DFT results

1. Fe3RhIr (space group Cmcm): DFT (r2SCAN) Drude plasma frequency 5.24 eV, rms band velocity at the Fermi level 4.30 ×10⁵ m/s, product of resistivity and mean free path 10.9 ×10⁻¹⁶ Ω m², lowest plasma frequency ωp 5.10 eV, largest principal plasma frequency 5.32 eV, ρλ along the most favorable axis 10.4 ×10⁻¹⁶ Ω m²
2. La2CdO2Se2 (space group P42/nmc): r2SCAN with spin–orbit coupling spin-orbit-induced spin splitting in the valence band 0.00 meV, valence-band spin-splitting coefficient α 0.00 eV Å, spin splitting of the conduction band 0.00 meV, linear spin-splitting coefficient of the conduction band 0.00 eV Å
3. NiCo5Te12 (space group C2/m): r2SCAN+rVV10 N(EF) 0.40 per eV per atom
4. BaPd2SnS4 (space group I-42m): DFT (r2SCAN) density of states at the Fermi energy including spin-orbit interaction 0.22 per eV per atom
5. Yb3Rh3Ga8 (space group Immm): DFT (r2SCAN) N(EF) 0.71 per eV per atom
6. La3Rh2Zn2Si4 (space group Immm): DFT (r2SCAN) Zn 3d PDOS per atom integrated over occupied states 9.9, occupied Zn 3d band centre relative to EF -7.58 eV, Si 3p PDOS per atom integrated over occupied states 3.1, occupied Si 3p band centre relative to EF -3.08 eV
7. Pd2PtZn4 (space group Cmmm): DFT (r2SCAN) modulus of rigidity (G) 43.3 GPa, modulus of elasticity 118 GPa, Poisson's coefficient ν 0.36, calculated density 10.4 g cm⁻³, bulk modulus 140 GPa, elastic anisotropy index Aᵁ 1.8
8. V3W2Cr4 (space group P-3m1): DFT (r2SCAN) C11 384 GPa, C12 186 GPa, C13 207 GPa, C33 364 GPa, C44 132 GPa, C14 37.0 GPa